Computed values

compound & symmetry & method & heat of formation [eV atom⁻¹] \\
\hline
Sc-Ti-Ir compound ScTi$_{2}$Ir$_{2}$ & Cmcm, no. 63 & DFT (r2SCAN) & -0.82 \\
Ba-Fe-Ga-Al compound BaFeGaAl$_{2}$ & P4/mmm, no. 123 & DFT (r2SCAN) & -0.21 \\
calcium nickel hydride (CaNiH$_{3}$) & Pm$\bar{3}$m, no. 221 & DFT (r2SCAN) & -0.52 \\
Zr-Ir-Al compound Zr$_{2}$IrAl$_{8}$ & P4/mmm, no. 123 & DFT (r2SCAN) & -0.62 \\